Computed values

With r2SCAN, we obtain for an O atom (bonded to 4 In; 2.59 Å from the defect) at an O vacancy holding one H (charge +1; as H on metal; the missing O was bonded to 3 In and 1 Ga; nearest metals In at 2.3 Å, In at 2.4 Å, Ga at 2.4 Å, In at 2.5 Å and Ga at 2.8 Å) in non-crystalline In–Ga–Zn oxide with [In]:[Ga]:[Zn] = 2:3:1 (remark: not checked against measurements; a learned potential made the glass; without the cell's charged background, about 0.2 eV higher per unit of positive charge; with the core hole its sign may differ) an O 1s BE shift (initial state only) vs. mean O BE of the defect-free film of 0.11 eV and an initial-state O 1s core-level binding energy shift relative to the same atom in the defect-free structure of -0.11 eV.
Calculations on an O atom (bonded to 4 Ga; to 3 Ga without the defect; 3.72 Å from the defect) at interstitial H (charge -1; as a hydroxyl; nearest metals Ga at 2.4 Å, Ga at 2.6 Å, Ga at 3.0 Å, Ga at 3.4 Å and Ga at 3.4 Å) in amorphous Ga$_2$O$_3$ (a-Ga$_2$O$_3$) with r2SCAN (remark: not checked against measurements; a learned potential made the glass; metals trap two of the electrons; includes a lasting rearrangement of the glass; without the cell's charged background, about 0.2 eV higher per unit of positive charge; with the core hole its sign may differ) yield an O 1s BE shift (initial state only) vs. mean O BE of the defect-free film of 0.65 eV and an initial-state O 1s core-level binding energy shift relative to the same atom in the defect-free structure of 0.18 eV.
Calculations on an O atom (bonded to 2 In and 2 Ga; 3.54 Å from the defect) at interstitial H (charge -1; as H on metal; nearest metals In at 1.8 Å, In at 2.0 Å, In at 2.1 Å, Ga at 3.2 Å and In at 3.5 Å) in In-Ga-O in the amorphous phase (In:Ga at. ratio 2:1) with r2SCAN (remark: not checked against measurements; a learned potential made the glass; usually not the lowest form at this charge; without the cell's charged background, about 0.2 eV higher per unit of positive charge; with the core hole its sign may differ) yield an O 1s BE shift (initial state only) vs. mean O BE of the defect-free film of 0.85 eV and an initial-state O 1s core-level binding energy shift relative to the same atom in the defect-free structure of 0.29 eV.
With r2SCAN, we obtain for an O atom (bonded to 2 In and 1 Ga; 3.35 Å from the defect) at an O vacancy (charge 0; the missing O was bonded to 1 In and 3 Zn; nearest metals Zn at 1.5 Å, In at 1.9 Å, Zn at 2.3 Å, Zn at 2.5 Å and Zn at 3.7 Å) in non-crystalline In–Ga–Zn oxide with [In]:[Ga]:[Zn] = 2:1:2 (remark: not checked against measurements; a learned potential made the glass; with the core hole its sign may differ) an O 1s BE shift (initial state only) vs. mean O BE of the defect-free film of -0.06 eV and an initial-state O 1s core-level binding energy shift relative to the same atom in the defect-free structure of 0.11 eV.
Calculations on an O atom (bonded to 4 Zn; 2.78 Å from the defect) at interstitial H (charge +1; as a hydroxyl; nearest metals Zn at 2.4 Å, Zn at 2.5 Å, Zn at 2.6 Å, Zn at 2.7 Å and In at 2.7 Å) in amorphous In-Zn oxide (In:Zn = 1:2) with r2SCAN (remark: not checked against measurements; a learned potential made the glass; without the cell's charged background, about 0.2 eV higher per unit of positive charge; with the core hole its sign may differ) yield an O 1s BE shift (initial state only) vs. mean O BE of the defect-free film of -0.26 eV and an initial-state O 1s core-level binding energy shift relative to the same atom in the defect-free structure of 0.15 eV.
Calculations on an O atom (bonded to 1 In and 3 Zn; 3.21 Å from the defect) at an O vacancy (charge +2; the missing O was bonded to 2 In and 2 Zn; nearest metals Zn at 2.0 Å, In at 2.4 Å, Zn at 2.6 Å, In at 2.9 Å and Zn at 3.3 Å) in In-Zn-O in the amorphous phase (In:Zn at. ratio 1:5) with r2SCAN (remark: not checked against measurements; a learned potential made the glass; without the cell's charged background, about 0.2 eV higher per unit of positive charge; with the core hole its sign may differ) yield an O 1s BE shift (initial state only) vs. mean O BE of the defect-free film of -0.03 eV and an initial-state O 1s core-level binding energy shift relative to the same atom in the defect-free structure of -0.05 eV.
With r2SCAN, we obtain for an O atom (neighbours Ga at 1.89 Å (which has 4 O), Ga at 1.97 Å (4 O), Zn at 2.10 Å (4 O), In at 2.19 Å (5 O); 2.48 Å from the defect) at an O vacancy holding one H (charge -1; as H on metal; the missing O was bonded to 2 In, 1 Ga and 1 Zn; nearest metals Zn at 2.0 Å, In at 2.2 Å, In at 2.3 Å, Ga at 2.5 Å and Ga at 3.3 Å) in non-crystalline In–Ga–Zn oxide with [In]:[Ga]:[Zn] = 4:1:1 (remark: not checked against measurements; a learned potential made the glass; it may ionize in a larger cell; metals trap two of the electrons, and in HSE06 such forms are almost never as stable as charge +1; without the cell's charged background, about 0.2 eV higher per unit of positive charge; with the core hole its sign may differ) an O 1s BE shift (initial state only) vs. mean O BE of the defect-free film of 0.86 eV and an initial-state O 1s core-level binding energy shift relative to the same atom in the defect-free structure of 0.34 eV.
With r2SCAN, we obtain for an O atom (bonded to 1 Ga and 2 Zn; 3.68 Å from the defect) at an O vacancy with one H 2.5 Å away (charge -1; as H on metal; the missing O was bonded to 1 Ga and 3 Zn; the metals nearest to the vacant site are Ga at 1.6 Å, Zn at 1.6 Å, Zn at 1.7 Å, Zn at 2.5 Å and Ga at 3.2 Å) in Ga-Zn-O in the amorphous phase (Ga:Zn at. ratio 1:5) (remark: not checked against measurements; a learned potential made the glass; metals trap two of the electrons, and in HSE06 such forms are almost never as stable as charge +1; without the cell's charged background, about 0.2 eV higher per unit of positive charge; with the core hole its sign may differ) an O 1s BE shift (initial state only) vs. mean O BE of the defect-free film of -0.36 eV and an initial-state O 1s core-level binding energy shift relative to the same atom in the defect-free structure of 0.16 eV.
Calculations on an O atom (bonded to 1 In and 2 Ga; 3.92 Å from the defect) at an O vacancy holding one H (charge -1; as H on metal; the missing O was bonded to 1 In and 3 Ga; nearest metals In at 1.5 Å, Ga at 1.7 Å, Ga at 2.1 Å, Ga at 2.7 Å and Ga at 3.0 Å) in In-Ga-O in the amorphous phase (In:Ga at. ratio 1:1) with r2SCAN (remark: not checked against measurements; a learned potential made the glass; metals trap two of the electrons, and in HSE06 such forms are almost never as stable as charge +1; includes a lasting rearrangement of the glass; without the cell's charged background, about 0.2 eV higher per unit of positive charge; with the core hole its sign may differ) yield an O 1s BE shift (initial state only) vs. mean O BE of the defect-free film of 0.00 eV and an initial-state O 1s core-level binding energy shift relative to the same atom in the defect-free structure of -0.01 eV.
With r2SCAN, we obtain for an O atom (bonded to 4 In; 3.92 Å from the defect) at an O vacancy holding two H (charge +2; as one H on metal and a hydroxyl; the missing O was bonded to 4 In; nearest metals In at 2.1 Å, In at 2.1 Å, In at 2.4 Å, In at 2.6 Å and In at 3.5 Å) in amorphous In$_2$O$_3$ (a-In$_2$O$_3$) (remark: not checked against measurements; a learned potential made the glass; without the cell's charged background, about 0.2 eV higher per unit of positive charge; with the core hole its sign may differ) an O 1s BE shift (initial state only) vs. mean O BE of the defect-free film of 0.22 eV and an initial-state O 1s core-level binding energy shift relative to the same atom in the defect-free structure of 0.09 eV.
Calculations on an O atom (bonded to 2 In and 1 Ga; 3.18 Å from the defect) at interstitial H (charge -1; as a hydroxyl; nearest metals Ga at 2.4 Å, Ga at 2.7 Å, In at 2.7 Å, Ga at 2.8 Å and In at 3.2 Å) in In-Ga-O in the amorphous phase (In:Ga at. ratio 1:5) with r2SCAN (remark: not checked against measurements; a learned potential made the glass; it may ionize in a larger cell; metals trap two of the electrons, and in HSE06 such forms are almost never as stable as charge +1; without the cell's charged background, about 0.2 eV higher per unit of positive charge; with the core hole its sign may differ) yield an O 1s BE shift (initial state only) vs. mean O BE of the defect-free film of -1.14 eV and an initial-state O 1s core-level binding energy shift relative to the same atom in the defect-free structure of 0.15 eV.
With r2SCAN, we obtain for an O atom (bonded to 1 In, 1 Ga and 1 Zn; to 1 In, 1 Ga and 2 Zn without the defect; 3.56 Å from the defect) at interstitial H (charge +1; as a hydroxyl; nearest metals Zn at 2.3 Å, Zn at 2.4 Å, Zn at 2.5 Å, Ga at 2.6 Å and In at 2.9 Å) in amorphous InGaZnO4 (cooled at 3 K/ps) (remark: not checked against measurements; a learned potential made the glass; includes a lasting rearrangement of the glass; without the cell's charged background, about 0.2 eV higher per unit of positive charge; with the core hole its sign may differ) an O 1s BE shift (initial state only) vs. mean O BE of the defect-free film of -0.16 eV and an initial-state O 1s core-level binding energy shift relative to the same atom in the defect-free structure of -0.55 eV.
Calculations on an O atom (bonded to 1 In and 2 Ga; 3.75 Å from the defect) at interstitial H (charge -1; as a hydroxyl; nearest metals Ga at 2.3 Å, Ga at 2.5 Å, Ga at 2.5 Å, Ga at 2.9 Å and In at 3.3 Å) in amorphous In-Ga-Zn oxide (In:Ga:Zn = 1:4:1) with r2SCAN (remark: not checked against measurements; a learned potential made the glass; metals trap two of the electrons, and in HSE06 such forms are almost never as stable as charge +1; includes a lasting rearrangement of the glass; without the cell's charged background, about 0.2 eV higher per unit of positive charge; with the core hole its sign may differ) yield an O 1s BE shift (initial state only) vs. mean O BE of the defect-free film of -0.22 eV and an initial-state O 1s core-level binding energy shift relative to the same atom in the defect-free structure of 0.14 eV.
Calculations on an O atom (bonded to 2 In and 2 Zn; 3.13 Å from the defect) at an O vacancy holding one H (charge +1; as H on metal; the missing O was bonded to 4 In; nearest metals In at 2.1 Å, In at 2.2 Å, In at 2.4 Å, In at 2.8 Å and Zn at 3.7 Å) in In-Zn-O in the amorphous phase (In:Zn at. ratio 2:1) with r2SCAN (remark: not checked against measurements; a learned potential made the glass; the structure isn't a minimum in HSE06; without the cell's charged background, about 0.2 eV higher per unit of positive charge; with the core hole its sign may differ) yield an O 1s BE shift (initial state only) vs. mean O BE of the defect-free film of 0.61 eV and an initial-state O 1s core-level binding energy shift relative to the same atom in the defect-free structure of -0.02 eV.
Calculations on an O atom (bonded to 3 In; 3.58 Å from the defect) at an O vacancy with one H 3.7 Å away (charge -1; as H on metal; the missing O was bonded to 1 In, 1 Ga and 1 Zn; the metals nearest to the vacant site are In at 2.2 Å, In at 2.6 Å, Ga at 3.3 Å, Zn at 3.6 Å and Ga at 3.8 Å) in non-crystalline In–Ga–Zn oxide with [In]:[Ga]:[Zn] = 2:1:1 with r2SCAN (remark: not checked against measurements; a learned potential made the glass; it may ionize in a larger cell; metals trap two of the electrons, and in HSE06 such forms are almost never as stable as charge +1; includes a lasting rearrangement of the glass; without the cell's charged background, about 0.2 eV higher per unit of positive charge; with the core hole its sign may differ) yield an O 1s BE shift (initial state only) vs. mean O BE of the defect-free film of -0.15 eV and an initial-state O 1s core-level binding energy shift relative to the same atom in the defect-free structure of 0.02 eV.
With r2SCAN, we obtain for an O atom (bonded to 3 Ga; 3.16 Å from the defect) at an O vacancy holding one H (charge -1; as H on metal; the missing O was bonded to 2 Ga and 2 Zn; nearest metals Zn at 1.6 Å, Ga at 1.8 Å, Ga at 2.1 Å, Zn at 2.2 Å and Ga at 3.2 Å) in amorphous Ga-Zn oxide (Ga:Zn = 5:1) (remark: not checked against measurements; a learned potential made the glass; metals trap two of the electrons; without the cell's charged background, about 0.2 eV higher per unit of positive charge; with the core hole its sign may differ) an O 1s BE shift (initial state only) vs. mean O BE of the defect-free film of 0.31 eV and an initial-state O 1s core-level binding energy shift relative to the same atom in the defect-free structure of -0.02 eV.
With r2SCAN, we obtain for an O atom (bonded to 2 In and 2 Zn; to 1 In and 3 Zn without the defect; 2.54 Å from the defect) at interstitial H (charge -1; as a hydroxyl; nearest metals Zn at 2.3 Å, In at 2.5 Å, Zn at 2.5 Å, Zn at 2.7 Å and In at 3.0 Å) in In-Zn-O in the amorphous phase (In:Zn at. ratio 1:1) (remark: not checked against measurements; a learned potential made the glass; it may ionize in a larger cell; metals trap two of the electrons, and in HSE06 such forms are almost never as stable as charge +1; includes a lasting rearrangement of the glass; without the cell's charged background, about 0.2 eV higher per unit of positive charge; with the core hole its sign may differ) an O 1s BE shift (initial state only) vs. mean O BE of the defect-free film of 0.24 eV and an initial-state O 1s core-level binding energy shift relative to the same atom in the defect-free structure of -0.10 eV.
Calculations on an O atom (bonded to 2 In and 1 Ga; 3.87 Å from the defect) at interstitial H (charge -1; as a hydroxyl; nearest metals Ga at 2.5 Å, In at 2.6 Å, In at 2.6 Å, Ga at 2.6 Å and In at 3.1 Å) in non-crystalline In–Ga–Zn oxide with [In]:[Ga]:[Zn] = 3:1:1 with r2SCAN (remark: not checked against measurements; a learned potential made the glass; metals trap two of the electrons, and in HSE06 such forms are almost never as stable as charge +1; without the cell's charged background, about 0.2 eV higher per unit of positive charge; with the core hole its sign may differ) yield an O 1s BE shift (initial state only) vs. mean O BE of the defect-free film of 0.47 eV and an initial-state O 1s core-level binding energy shift relative to the same atom in the defect-free structure of 0.23 eV.
Calculations on an O atom (bonded to 1 In and 2 Ga; 2.82 Å from the defect) at an O vacancy (charge +2; the missing O was bonded to 1 Ga and 3 Zn; nearest metals Zn at 2.3 Å, Zn at 2.4 Å, Zn at 2.6 Å, Ga at 3.0 Å and Zn at 3.4 Å) in amorphous In-Ga-Zn oxide (In:Ga:Zn = 2:1:3) with r2SCAN (remark: not checked against measurements; a learned potential made the glass; without the cell's charged background, about 0.2 eV higher per unit of positive charge; with the core hole its sign may differ) yield an O 1s BE shift (initial state only) vs. mean O BE of the defect-free film of -0.01 eV and an initial-state O 1s core-level binding energy shift relative to the same atom in the defect-free structure of -0.11 eV.
Calculations on an O atom (bonded to 3 In and 1 Zn; 2.78 Å from the defect) at an O vacancy holding one H (charge +1; as H on metal; the missing O was bonded to 3 In; nearest metals In at 2.0 Å, In at 2.3 Å, In at 2.3 Å, Zn at 3.0 Å and In at 3.4 Å) in In-Zn-O in the amorphous phase (In:Zn at. ratio 5:1) with r2SCAN (remark: not checked against measurements; a learned potential made the glass; without the cell's charged background, about 0.2 eV higher per unit of positive charge; with the core hole its sign may differ) yield an O 1s BE shift (initial state only) vs. mean O BE of the defect-free film of 0.02 eV and an initial-state O 1s core-level binding energy shift relative to the same atom in the defect-free structure of 0.23 eV.
With r2SCAN, we obtain for an O atom (bonded to 2 Ga and 1 Zn; 3.08 Å from the defect) at interstitial H (charge -1; as H on metal; nearest metals Ga at 1.6 Å, Ga at 2.7 Å, Zn at 2.8 Å, Zn at 3.0 Å and Ga at 3.0 Å) in Ga-Zn-O in the amorphous phase (Ga:Zn at. ratio 2:1) (remark: not checked against measurements; a learned potential made the glass; usually not the lowest form at this charge; includes a lasting rearrangement of the glass; without the cell's charged background, about 0.2 eV higher per unit of positive charge; with the core hole its sign may differ) an O 1s BE shift (initial state only) vs. mean O BE of the defect-free film of -0.24 eV and an initial-state O 1s core-level binding energy shift relative to the same atom in the defect-free structure of 0.03 eV.
With r2SCAN, we obtain for an O atom (bonded to 4 Zn; 3.68 Å from the defect) at interstitial H (charge +1; as a hydroxyl; nearest metals Zn at 2.4 Å, In at 2.5 Å, Zn at 2.5 Å, In at 2.6 Å and Zn at 3.0 Å) in amorphous In-Zn oxide (In:Zn = 1:3) (remark: not checked against measurements; a learned potential made the glass; without the cell's charged background, about 0.2 eV higher per unit of positive charge; with the core hole its sign may differ) an O 1s BE shift (initial state only) vs. mean O BE of the defect-free film of -0.33 eV and an initial-state O 1s core-level binding energy shift relative to the same atom in the defect-free structure of 0.03 eV.
Calculations on an O atom (bonded to 3 In; 2.43 Å from the defect) at an O vacancy with one H 2.8 Å away (charge -1; as H on metal; the missing O was bonded to 3 In; the metals nearest to the vacant site are In at 1.9 Å, In at 2.0 Å, In at 2.5 Å, In at 3.1 Å and In at 3.2 Å) in amorphous In-Ga-Zn oxide (In:Ga:Zn = 4:2:3) with r2SCAN (remark: not checked against measurements; a learned potential made the glass; metals trap two of the electrons, and in HSE06 such forms are almost never as stable as charge +1; without the cell's charged background, about 0.2 eV higher per unit of positive charge; with the core hole its sign may differ) yield an O 1s BE shift (initial state only) vs. mean O BE of the defect-free film of 0.19 eV and an initial-state O 1s core-level binding energy shift relative to the same atom in the defect-free structure of 0.38 eV.
Calculations on an O atom (bonded to 1 In, 1 Ga and 2 Zn; 3.26 Å from the defect) at an O vacancy (charge +2; the missing O was bonded to 2 Ga and 1 Zn; nearest metals Ga at 1.9 Å, Zn at 2.1 Å, Ga at 2.6 Å, Ga at 3.2 Å and Zn at 3.3 Å) in amorphous In-Ga-Zn oxide (In:Ga:Zn = 1:3:2) with r2SCAN (remark: not checked against measurements; a learned potential made the glass; without the cell's charged background, about 0.2 eV higher per unit of positive charge; with the core hole its sign may differ) yield an O 1s BE shift (initial state only) vs. mean O BE of the defect-free film of 0.29 eV and an initial-state O 1s core-level binding energy shift relative to the same atom in the defect-free structure of 0.14 eV.
With r2SCAN, we obtain for an O atom (bonded to 3 In and 1 Zn; 3.38 Å from the defect) at an O vacancy holding one H (charge +1; as H on metal; the missing O was bonded to 2 In and 2 Zn; nearest metals Zn at 1.9 Å, Zn at 2.0 Å, In at 2.2 Å, In at 2.4 Å and Ga at 3.3 Å) in non-crystalline In–Ga–Zn oxide with [In]:[Ga]:[Zn] = 5:1:3 (remark: not checked against measurements; a learned potential made the glass; without the cell's charged background, about 0.2 eV higher per unit of positive charge; with the core hole its sign may differ) an O 1s BE shift (initial state only) vs. mean O BE of the defect-free film of -0.05 eV and an initial-state O 1s core-level binding energy shift relative to the same atom in the defect-free structure of 0.03 eV.
Calculations on an O atom (bonded to 3 Zn; to 4 Zn without the defect; 3.69 Å from the defect) at an O vacancy (charge 0; the missing O was bonded to 1 Ga and 2 Zn; nearest metals Zn at 1.6 Å, Zn at 1.6 Å, Ga at 1.6 Å, Zn at 3.3 Å and Zn at 3.4 Å) in Ga-Zn-O in the amorphous phase (Ga:Zn at. ratio 1:2) with r2SCAN (remark: not checked against measurements; a learned potential made the glass; with the core hole its sign may differ) yield an O 1s BE shift (initial state only) vs. mean O BE of the defect-free film of -0.94 eV and an initial-state O 1s core-level binding energy shift relative to the same atom in the defect-free structure of -0.51 eV.
Calculations on an O atom (bonded to 2 Ga and 1 Zn; 3.80 Å from the defect) at an O vacancy holding one H (charge -1; as H on metal; the missing O was bonded to 1 In, 1 Ga and 2 Zn; nearest metals Zn at 1.9 Å, Zn at 2.0 Å, Ga at 2.0 Å, In at 2.2 Å and Zn at 2.8 Å) in non-crystalline In–Ga–Zn oxide with [In]:[Ga]:[Zn] = 1:3:6 with r2SCAN (remark: not checked against measurements; a learned potential made the glass; it may ionize in a larger cell; metals trap two of the electrons, and in HSE06 such forms are almost never as stable as charge +1; without the cell's charged background, about 0.2 eV higher per unit of positive charge; with the core hole its sign may differ) yield an O 1s BE shift (initial state only) vs. mean O BE of the defect-free film of 0.08 eV and an initial-state O 1s core-level binding energy shift relative to the same atom in the defect-free structure of 0.06 eV.
With r2SCAN, we obtain for an O atom (bonded to 4 In; 3.08 Å from the defect) at an O vacancy holding one H (charge -1; as H on metal; the missing O was bonded to 2 In and 1 Ga; nearest metals In at 1.6 Å, In at 2.1 Å, Ga at 2.4 Å, Zn at 3.6 Å and In at 3.9 Å) in non-crystalline In–Ga–Zn oxide with [In]:[Ga]:[Zn] = 10:1:1 (remark: not checked against measurements; a learned potential made the glass; it may ionize in a larger cell; metals trap two of the electrons, and in HSE06 such forms are almost never as stable as charge +1; without the cell's charged background, about 0.2 eV higher per unit of positive charge; with the core hole its sign may differ) an O 1s BE shift (initial state only) vs. mean O BE of the defect-free film of 0.55 eV and an initial-state O 1s core-level binding energy shift relative to the same atom in the defect-free structure of -0.09 eV.
With r2SCAN, we obtain for an O atom (bonded to 2 In and 1 Ga; 3.83 Å from the defect) at an O vacancy holding one H (charge +1; as H on metal; the missing O was bonded to 1 In and 2 Ga; nearest metals Ga at 1.9 Å, In at 2.1 Å, Ga at 2.4 Å, Zn at 2.8 Å and In at 3.6 Å) in non-crystalline In–Ga–Zn oxide with [In]:[Ga]:[Zn] = 1:2:1 (remark: not checked against measurements; a learned potential made the glass; without the cell's charged background, about 0.2 eV higher per unit of positive charge; with the core hole its sign may differ) an O 1s BE shift (initial state only) vs. mean O BE of the defect-free film of -0.12 eV and an initial-state O 1s core-level binding energy shift relative to the same atom in the defect-free structure of 0.05 eV.
Calculations on an O atom (bonded to 1 Ga and 3 Zn; 3.14 Å from the defect) at an O vacancy with one H 2.2 Å away (charge -1; as H on metal; the missing O was bonded to 1 Ga and 3 Zn; the metals nearest to the vacant site are Zn at 1.5 Å, Zn at 1.9 Å, Zn at 2.1 Å, Ga at 2.3 Å and Ga at 3.4 Å) in Ga-Zn-O in the amorphous phase (Ga:Zn at. ratio 1:1) with r2SCAN (remark: not checked against measurements; a learned potential made the glass; the structure isn't a minimum in HSE06; metals trap two of the electrons; without the cell's charged background, about 0.2 eV higher per unit of positive charge; with the core hole its sign may differ) yield an O 1s BE shift (initial state only) vs. mean O BE of the defect-free film of -0.21 eV and an initial-state O 1s core-level binding energy shift relative to the same atom in the defect-free structure of -0.41 eV.
Calculations on an O atom (bonded to 1 In and 2 Ga; 2.66 Å from the defect) at an O vacancy holding two H (charge 0; as two H on metals; the missing O was bonded to 2 In and 1 Ga; nearest metals Ga at 1.9 Å, Ga at 2.7 Å, In at 2.9 Å, Ga at 3.2 Å and In at 3.3 Å) in amorphous In-Ga oxide (In:Ga = 1:2) with r2SCAN (remark: not checked against measurements; a learned potential made the glass; with the core hole its sign may differ) yield an O 1s BE shift (initial state only) vs. mean O BE of the defect-free film of -0.78 eV and an initial-state O 1s core-level binding energy shift relative to the same atom in the defect-free structure of -0.66 eV.
Calculations on an O atom (bonded to 3 In; 3.54 Å from the defect) at interstitial H (charge -1; as H on metal; nearest metals Ga at 1.6 Å, Ga at 2.9 Å, In at 3.0 Å, Zn at 3.5 Å and Ga at 3.5 Å) in non-crystalline In–Ga–Zn oxide with [In]:[Ga]:[Zn] = 3:2:1 with r2SCAN (remark: not checked against measurements; a learned potential made the glass; usually not the lowest form at this charge; without the cell's charged background, about 0.2 eV higher per unit of positive charge; with the core hole its sign may differ) yield an O 1s BE shift (initial state only) vs. mean O BE of the defect-free film of -0.03 eV and an initial-state O 1s core-level binding energy shift relative to the same atom in the defect-free structure of 0.06 eV.